DFT results

compound & space group & case & method & remark & result \\
\hline
Sr$_4$IrAu & No. 123 & - & GGA-PBEsol & - & cell volume per atom 32.7 Å³ per atom \\
Sr6SiGeO2 & Imm2 & at 2 GPa & HSE & - & cell volume per atom 24.8 Å³ per atom \\
Fe$_2$CuAl$_3$ & No. 123 & - & GGA-PBEsol & without LO-TO splitting & highest-frequency Γ mode without LO–TO splitting 379 cm-1 \\
GaBrI2 & P-1 & - & rVV10 & - & lowest q = 0 optical phonon frequency ν$_{opt}$ (minus sign if imaginary) 24.84 cm-1 \\
CaZnO$_2$ & No. 63 & - & optB88-vdW & - & CBM effective mass 0.35 m_0 \\
Mg$_3$STe$_2$ & No. 44 & - & r2SCAN+rVV10 & - & CBM effective mass 0.23 m_0 \\
Al$_3$BP$_2$As$_2$ & No. 25 & - & GGA-PBEsol & - & enthalpy of formation -0.26 eV atom⁻¹ \\
Ti3Cu & Fm-3m & - & HSE12s & doubtful: the cells may be in different spin or electronic states, so their differences needn't come from the stated change & average DOS within approximately ±0.2 eV of the Fermi level 0.291 states/eV per atom \\
Sn$_4$Se$_5$ & No. 87 & - & r²SCAN & - & lowest q = 0 optical phonon frequency ν$_{opt}$ (minus sign if imaginary) 39.91 cm-1 \\
Cs$_2$GeCl$_5$I & No. 107 & - & GGA-PBEsol & doubtful & orientationally averaged electronic relative permittivity ε$_r$,∞ 3.440; direction-averaged n(0) 1.855 \\
SrCaPt2Ga & Imm2 & -1% biaxial strain in the (010) plane & GGA-PBEsol & - & cell volume per atom 21.6 Å³ per atom \\
ZrPtSe2Te2 & P3m1 & - & rVV10 & - & computed bandgap energy 0.00 eV \\
CuTaAl$_6$ & No. 123 & constrained to the TiTaAl$_6$ lattice & r²SCAN & - & average DOS within approximately ±0.2 eV of the Fermi level 0.482 states/eV per atom \\
Cd$_5$SSe$_2$Te$_2$ & No. 160 & - & r2SCAN+SOC & - & average DOS within approximately ±0.2 eV of the Fermi level 0.162 states/eV per atom \\
CaBi$_2$O$_6$ & No. 162 & biaxially strained by +1% in the (0001) plane, cell otherwise fixed & HSE & - & computed bandgap energy 2.63 eV \\
GaAlPN & No. 25 & - & HSE & doubtful & computed smallest direct gap 0.501 eV \\